Computed values

We ran r²SCAN on Cu3SnP7 (P21/m, #11) and found that its crystal density is 4.50 g/cm3, its energy relative to competing phases is 18 meV atom⁻¹ and its cohesive energy E_c is 3.67 eV per atom.

We ran r²SCAN on U2CoGe2 (C2/m) and found that its incompressibility is 98 GPa.

We ran r²SCAN on La3Rh6Sb5 (Pmmn, #59) and found that its net magnetization is 0.0 μB/atom.

We ran r²SCAN on a (041)-oriented CsNdZnTe3 surface (Cmcm, #63) and found that its surface formation energy is 0.3 J/m^2.